Compound	Symmetry	Method	DOS near E_F (about ±0.2 eV) [states/eV per atom]
CuAuSn8	C222, no. 21	LAK	0.407